DFT (r2SCAN) run on silicon vacancy close to the interface between an Al2O3 overlayer and 4H-SiC(0001), in 4H-SiC, 1.4 Å from C-face Al2O3/4H-SiC(000-1) interface 2, site coordinated by 4 C (remark: one site in one model; the defect moves or rebonds away from this site; includes a wider rearrangement of the stack; not converged with the cell's size; the same calculation in HSE06 missed its lab check) finished: transition level above valence band of 4H-SiC (+2/0) = 2.39 eV
HISS run on V_O with added N near the a-HfO2/a-SiO2 interface (model 2), 0.3 Å into the a-HfO2 from interface 1 (remark: one site in one model; the same calculation in HSE06 missed its lab check) finished: transition level above valence band of amorphous HfO2 (+1/0) = 2.77 eV, transition level above valence band of amorphous HfO2 (0/-1) = 3.20 eV
DFT (r2SCAN) run on interstitial C at the C54-TiSi2(001)/N-terminated TiN(111) coincidence interface, 1.38 nm² per solute atom, 7:19 coincidence of surface unit cells, 4.2° in-plane rotation, strain in TiN of -3.1% and -3.6%, a-axis shortest and c-axis longest (remark: this method missed its lab check; an idealized interface, with no sites tried inside the TiN; may depend strongly on the coverage; the host has moments that may be an artifact; the conductor would break within itself first; the fracture surfaces are metastable) finished: Rice-Wang change in the work of separation per solute atom (negative if embrittling) (solute on the TiN fracture surface) = -0.29 eV, change in the work of separation per area (solute on the TiN fracture surface) = -0.03 J/m²
r²SCAN+rVV10 on rev-vdW-DF2 geometries run on bare Ir(111), ordered monolayer of the phosphonic acid C12H11O3P (R-PO(OH)2 → RPO3H* + ½ H2, R = biphenyl-4-yl), 4.49 molecules per nm², 2 per cell (remark: not checked against measurements) finished: work function of the uncoated surface = 5.64 eV
HSE06 on r²SCAN+rVV10 geometries run on freestanding nanosheet of polar Pmn2_1-phase HfO2 with (101) faces and 6 cation layers, Miller indices referred to the 3.4 × 5.1 × 3.8 Å cell, 2 H2O per face per 26 Å² surface cell, face labels follow the polarization of the film as cut (remark: not checked against measurements; the film left that phase as it relaxed, and what it became depends on the search) finished: excess energy per surface area (mean of both faces, relative to the crystal and free H2O at 0 K) = -0.201 J/m², energy relative to the bulk monoclinic (P21/c) phase and free H2O at 0 K = 80.9 meV per cation
hybrid DFT (HSE06) run on sinoite (N2OSi2), nitrogen-on-oxygen antisite adjacent to an oxygen-on-nitrogen antisite, charge +1, spin 1/2, about C1 symmetry, nucleus: N with 2 Si at 1.66 to 1.70 Å, part of the defect and with the most spin finished: isotropic ¹⁴N hyperfine coupling a = 27.5 MHz, axial ¹⁴N hyperfine coupling b (A∥ = a + 2b) = 37.5 MHz, quadrupole coupling eQVzz/h of ¹⁴N = 5.37 MHz, field-gradient asymmetry η = 0.57, net spin on the atom (in its Voronoi cell) = 0.813 electrons, net s spin on the atom (in its PAW sphere) = 0.020 electrons
harmonic transition-state theory on r²SCAN+rVV10//rev-vdW-DF2 run on reaction Ru(dmpd)2* → Ru(CH3C(CH)CHC(CH2)CH3)(dmpd)* + H* on Ru(10-15) precovered with 5.9 O per nm², 1.69 nm² cell, dmpd: 2,4-dimethylpentadienyl (remark: the same calculation in rev-vdW-DF2 missed its lab check on clean surfaces' barriers; the layer rearranges into a higher form than its reference, and a lower one may exist; the search may have missed a lower arrangement of the layer; may be too fast, as any rise to the separated fragments isn't counted) finished: log10 of the forward rate constant in s⁻¹ (200 °C) = 9.4, log10 of the forward rate constant in s⁻¹ (300 °C) = 10.0, log10 of the forward rate constant in s⁻¹ (400 °C) = 10.5, log10 of the reaction probability per collision from the gas (300 °C, if the layer doesn't block it) = 0.0
optB88-vdW//rev-vdW-DF2 run on MoF2 on a tetragonal MoSi2(110) surface terminated by both Mo and Si atoms (remark: the same calculation in rev-vdW-DF2 missed its lab check) finished: formation energy (against Mo(s), HF(g) and H2(g)) = -1.57 eV
DFT (r2SCAN) run on silicon on the gallium site near the interface of Si3N4 on polar-face GaN, Si3N4/GaN interface 1, gallium-polar (0001) orientation of the GaN, 5.9 Å into the GaN (remark: one site in one model; shallow levels aren't counted) finished: stable charge across the gap of GaN = 1 e
DFT (r2SCAN) run on cubic InP (F-43m, #216), phosphorus-on-indium antisite adjacent to a phosphorus-on-indium antisite, charge -2, C1 symmetry, local vibrational mode: the 5th highest of 10 found about its light atoms (remark: further local modes may be missing) finished: share of the mode's kinetic energy (on a P 2.25 Å from the defect's P) = 0.34, share of the mode's kinetic energy (on the other of the defect's two P) = 0.24, share of the mode's kinetic energy (on a P 2.23 Å from the defect's P) = 0.14, share of the mode's kinetic energy (on a P 2.17 Å from the defect's P) = 0.08, share of the mode's kinetic energy (on a P 2.22 Å from the defect's P) = 0.07, share of the mode's kinetic energy (on one of the defect's two P) = 0.07
DD-PBE0 run on a-InGaZnO (In:Ga:Zn = 2:1:2) with one O atom replaced by Cl, O site originally coordinated by Ga (1.82 Å) and three In (2.17, 2.27 and 2.31 Å) (remark: a learned potential made the glass; not checked against measurements; one site in one model) finished: reaction energy of filling the O vacancy (negative if favourable) (from ½Cl2, charge 0 when empty and +1 when filled, Fermi level at the conduction band minimum) = -1.17 eV, reaction energy of filling the O vacancy (negative if favourable) (from ½Cl2, charge +2 when empty and +1 when filled, Fermi level at the conduction band minimum) = -1.89 eV
PBEsol with a finer k-mesh on r²SCAN+rVV10 geometries run on capacitor at V = 0 (film: wurtzite Al0.67Sc0.33N (0001), both electrodes: TiN (111) with Ti termination), 8 cation planes thick, ordered alloy with zigzag chains of the rarer cation, rock-salt TiN strained to fit the film, abrupt single-domain model, with Ru in place of the metal of the electrode's first plane at its top interface (remark: not checked against measurements; the electrode is strained by up to 5.6%; an electrode reconstructed) finished: energy difference between the polarities (polarized up minus down) = -2.00 J/m²
hybrid DFT (HSE06) run on zincblende Si0.5Ge0.5, substitutional nickel on the silicon site, an ordered alloy, charge -1, spin 1/2, about Cs symmetry, nucleus: Si with 4 Ge at 2.40 to 2.43 Å, 3.71 Å from the atom with the most spin, mean of 2 alike (remark: not the lowest state that a search found; not HSE06's ground state) finished: net spin on the atom (in its Voronoi cell) = 0.005 electrons, net s spin on the atom (in its PAW sphere) = 0.002 electrons, net p spin on the atom (in its PAW sphere) = 0.002 electrons
r²SCAN+rVV10//rev-vdW-DF2 run on solid Ru(C10H16)(cod) (C10H16 has SMILES C=C[CH-]CCC(C)=C([CH2-])C), molecular lattice, primitive orthorhombic, sp. gr. Pbca, Z = 8 (remark: the same calculation in rev-vdW-DF2 missed its lab check on differences between like compounds) finished: static sublimation energy (no vibrations) = 124.9 kJ/mol, sublimation enthalpy at 298 K (estimated as the static energy minus 2RT) = 120.0 kJ/mol
r²SCAN+rVV10 run on Mo(110) with no preadsorbed species, gain peak (mostly the antisymmetric C-H stretch of CH3 bonded to Al) in the infrared difference spectrum (after less before, reacting groups only, field normal to the surface, 20 cm-1 line width) of the step AlHMe2 → AlMe2* + H*, computational cell 1.1 nm² in area (remark: such values missed their lab check in r2SCAN+rVV10; the product may have lower forms) finished: harmonic wavenumber = 3094 cm-1
r²SCAN with semicore states run on amorphous In-Ga-Zn oxide (In:Ga:Zn = 1:4:1), O atom (bonded to 2 In and 1 Ga at 1.87 to 2.15 Å), defect-free, quenched sample 6 (remark: such values missed their lab check; a learned potential made the glass) finished: quadrupole coupling C_Q of ¹⁷O = 5.88 MHz
DFT-LDA run on rock salt GaN with Be on 8.33% of the cation sites and Sn on 8.33% of the cation sites, stress-free, one quasi-random Ga40Be4Sn4N48 cell (remark: not checked against measurements) finished: lattice constant a = 4.221 Å
HSE06 ΔSCF on r²SCAN+rVV10 geometries run on bare hexagonal La2O3(0001) surface, F atom (in C4F3; bonded to C; F-C 1.33 Å) of reacted hexafluorobutadiene (split into 3 × F (on La) and C4F3 (on La and O)), adsorption density 0.83 nm⁻² (remark: not checked against measurements; other products may be lower; a little less sure, as it converged slowly) finished: core-level F 1s binding-energy shift (relative to F bonded to C in gaseous C4F6, F-C 1.31 Å) = -2.01 eV
DFT (r2SCAN) run on diamond-cubic Ge (Fd-3m, #227), sulfur–vacancy pair, at the experimental lattice parameters, charge state -2, C_3v symmetry finished: mean distance from S to 3 Ge neighbours (for the defect's S, 64-site cell, one k-point) = 2.425 Å, net spin moment = 0 μB
detailed balance with unit sticking on r²SCAN+rVV10//rev-vdW-DF2 run on CO adsorbed on Hf/N-terminated HfN(100) (remark: the same calculation in rev-vdW-DF2 missed its lab check on binding energies) finished: log10 of the desorption rate constant in s⁻¹ (200 °C) = 2.3, log10 of the desorption rate constant in s⁻¹ (300 °C) = 4.5, log10 of the desorption rate constant in s⁻¹ (400 °C) = 6.0
ωB97M-V//r²SCAN+rVV10 run on amorphous SiO2 surface with an OH density of 4.1 nm⁻², etch step (*O)2Si(OH)2 + HF(g) → (*O)2SiF(OH) + H2O(g) (HF replacing OH), initial first coordination shell of one Si: four O neighbors at 1.60, 1.63, 1.64, 1.64 Å, in-plane cell area 1.45 nm² (remark: not checked against measurements; one patch of a glass that a learned potential made; one site of one small amorphous model; the surface is metastable, as it has a lower form) finished: adsorption energy before reaction (negative if bound) = -0.70 eV
hybrid DFT (HSE06) run on rutile (O2Ti), substitutional copper on the titanium site, spin magnetic moments of 5 and 4 μB in charge states +2 and +1, respectively, metastable in charge state +1 (remark: the same atoms are lower as another defect; depends on the cell's size; from an extrapolated curve; such barriers missed their lab check, and real ones can be far lower) finished: classical capture barrier from the configuration-coordinate curves (electron capture at charge +2) = 1.05 eV, Marcus capture barrier (electron capture at charge +2) = 0.84 eV
RPBE on r²SCAN+rVV10 geometries run on (001)-oriented m-Hf0.5Zr0.5O2 (P21/c) between two iridium (110) electrodes shorted to each other, 8 cation planes thick, ordered alloy, clamped to the polar phase's lattice, twofold axis a along the polar phase's long axis, fcc Ir strained to fit the film, abrupt single-domain model (remark: not checked against measurements) finished: out-of-plane electric field in the film (magnitude) = 0.0 MV/cm
DFT (r2SCAN) run on BAs (F-43m), in shear on (111) along [1-10], other stresses relaxed (remark: this method missed its lab check) finished: ideal shear strength (first peak of the true stress) = 22.7 GPa, ratio of the ideal strength to the shear modulus = 0.185